Simulation summary

B2 TaMo
functional: PBE
atomic volume: 17 Å³ per atom

Sc3InAl2N6 (space group P3m1), at 2 GPa
functional: PET-OMAD-S (machine-learned potential)
remark: without LO-TO splitting
highest optical phonon frequency at Γ: 693 cm-1

TiSiC2 (space group P3m1, no. 156), uniaxial [0001] strain of -3%, laterally clamped
functional: GW (G0W0@PBE)
theoretical min. direct gap: 1.792 eV

SnS2 (space group I-42d, no. 122)
functional: PET-OMat-S+D3(BJ) (machine-learned potential)
remark: doubtful: it relaxed to a cell whose proportions differ from the given one's by over 8%
atomic volume: 26 Å³ per atom

InGa2As3 (space group I-4m2, no. 119)
functional: HSE06
theoretical electronic band gap: 0.9 eV

Fe (space group I4/mmm, no. 139), +2% (001) biaxial strain
functional: PBE
out-of-plane strain ε⊥ for the (001) orientation: -1.540 %

LiZnAlF6 (space group P312, no. 149)
functional: PBEsol
formation energy per atom: -3.0 eV atom⁻¹

Sr (space group Im-3m)
functional: LDA (VWN)
density of states within about 0.2 eV of the Fermi energy: 1.075 states/eV per atom
⟨vF⟩: 2.941 10⁵ m/s